| formula | symmetry | case | functional | DOS near EF (about ±0.4 eV) [states/eV per atom] |
|---|---|---|---|---|
| Zr2InAl | P4/mmm | Cd substituting for Al, 1 in 8 | HSE06 | 0.524 |
| Ca2AuCuP2 | P-6m2 | - | PBEsol | 0.267 |
| Ca2LaAlN | P4/mmm | neutral La-on-Al antisite, 30-atom cell | HSE12 | 0.373 |
| AlLa2Pd6 | P-3m1, No. 164 | - | r2SCAN | 0.302 |
| AuNi4Ti | F-43m, No. 216 | neutral vacancy on the Ni sublattice (V_Ni), 24-atom host supercell | r2SCAN | 0.820 |
| PdRh5Se8 | F222, No. 22 | substitutional Te impurity at the Se site (Te_Se) (next to 1 Pd and 3 Rh), 1 out of 16 | r2SCAN | 0.507 |
| α-tin | Fd-3m, No. 227 | - | vdW-DF3-opt1 | 0.099 |
| Si3Y | I4/mmm, No. 139 | substitutional Ni impurity at the Si site (Ni_Si) (site 2 of 2), 1 out of 24 | r2SCAN+SOC | 0.335 |